Computed values

transition-state theory on r²SCAN+rVV10 predicts that the reaction SnH2* → Sn* + H2(g) (elimination from an adsorbed fragment; the group's H leaves with one of its own H atoms) bridging neighbouring atoms of two dimers in one row (Si and Si) on otherwise H-covered Si(001)-2×1 (2.36 nm² cell) (remark: not checked against measurements) has a decadic logarithm of the unimolecular rate constant in s⁻¹ for barrier crossing at 400 °C of 2.0, a decadic logarithm of the unimolecular rate constant in s⁻¹ for barrier crossing at 600 °C of 4.7, a decadic logarithm of the unimolecular rate constant in s⁻¹ for barrier crossing at 800 °C of 6.3 and a decadic logarithm of the unimolecular rate constant in s⁻¹ for barrier crossing at 1000 °C of 7.5.